Simulation summary

compound & space group & case & measured & method & remark & result \\
\hline
LaGdO$_2$S & P3m1 & - & - & DFT-PBE & - & lattice constant a 3.971 Å; lattice constant c 6.816 Å \\
(010) ZrTiSi$_4$ surface & Amm2 & 5.4 Å thick film & - & DFT-PBE & - & surface energy 1.99 J/m2 \\
Ta2NbC3 & P-3m1 & neutral C vacancy (next to 6 Ta), 24-atom cell, from the pure elements & - & DFT-PBE & - & defect formation energy 0.61 eV \\
SrMgInAg & I4/mmm & - & - & AM05 & doubtful: it includes the strain energy of another functional's geometry & energy of formation -0.18 eV/atom \\
chromium oxybromide & - & 2D form & - & PBE+U & - & largest spin moment on one atom 2.972 μB \\
(110) OsRhAl$_2$ surface & Fm$\bar{3}$m & 16.9 Å thick film & - & DFT-PBEsol & doubtful & density of states within about 0.2 eV of the Fermi level 0.469 states/eV per atom \\
MoAu & R$\bar{3}$m & - & - & MACE-MPA-0 (machine-learned potential) & - & energy of mixing from Mo and Au in the Im-3m structure 561.5 meV/atom \\
SiGeN$_2$O & P2$_1$ & - & - & DFT (LDA) & - & volume 12.4 Å³/atom \\
(100) VMoC surface & I$\bar{4}$m2 & 4.2 Å thick film & - & DFT-PBEsol & - & mean distance to the nearest neighbour 2.068 Å; distance between the film's outermost nuclei 2.534 Å; shortest distance between two atoms 2.045 Å \\
(010) AuCuSn$_2$ surface & Imm2 & 15.7 Å thick film & - & DFT-r2SCAN & doubtful: it includes the strain energy of another functional's geometry & surface energy 1.07 J/m2 \\
VNiSi & F-43m & neutral Ni-on-Si antisite, 24-atom cell, from the pure elements & - & DFT-PBEsol & - & defect formation energy 0.92 eV \\
rhombohedral GeBiSbTe4 & R3m, no. 160 & free-standing 2D crystal, number of layers: 1 & - & DFT-HSE06 & doubtful & electron affinity 4.82 eV \\
HfZr & P$\bar{6}$m2 & neutral hafnium monovacancy, 36-atom host supercell, Hf-rich regime & - & MACE-MPA-0 (machine-learned potential) & - & defect formation energy 2.27 eV \\
lanthanum tritelluride & - & neutral lanthanum monovacancy in a sheet, 32-site supercell & - & rev-vdW-DF2 & - & density of states within about 0.4 eV of the Fermi level 0.779 states/eV per atom \\
(11$\bar{2}$0) GaAl$_3$Sb$_4$ surface & R3m & 4.4 Å thick film & - & DFT-PBEsol & - & electron affinity 3.79 eV \\
PbI2 & - & sheet & - & DFT-PBE & - & electron affinity 3.75 eV \\
Cs$_2$MgZnF$_6$ & Fm$\bar{3}$m & - & - & PBEsol+U & - & mean electron mass 0.46 m_e \\
ZrGe$_2$Si$_3$N$_8$ & Pm & - & - & DFT (LDA) & - & hole mass (harmonic mean over directions) 1.170 m_e \\
(0001) tellurium-I surface & - & 10.0 Å thick film & Te (P3121): work function = 5 eV (photoelectric) & DFT-r2SCAN & - & work function 4.62 eV \\
(010) Ru$_2$PtNi surface & Cm & 6.6 Å thick film & - & MACE-MPA-0 (machine-learned potential) & - & surface energy 2.44 J/m2 \\
L10 NiFe & P4/mmm & (110) surface, 7.0 Å film & - & DFT (LDA) & - & density of states within about 0.2 eV of the Fermi level 1.152 states/eV per atom; spin polarisation near the Fermi level -59.32 %; largest spin moment on one atom 2.957 μB \\
(101) Zr$_4$CuHg surface & P4/mmm & 6.2 Å thick film & - & vdW-DF-cx & - & density of states within about 0.2 eV of the Fermi level 1.399 states/eV per atom \\
CrZrO$_3$ & Pnma & nitrogen-for-oxygen substitution (2-fold site), 4.17% N-doped & - & DFT-r2SCAN & not the ground state & net spin moment of the cell 31 μB; largest spin moment on one atom 3.656 μB \\
Hf$_3$TiO$_8$ & P$\bar{4}$3m & - & - & DFT-PBE & - & density 9.067 g/cm³; mean distance to the nearest neighbour 2.004 Å; lattice constant a 5.069 Å; mean distance from Hf to its 8 nearest neighbours 2.211 Å \\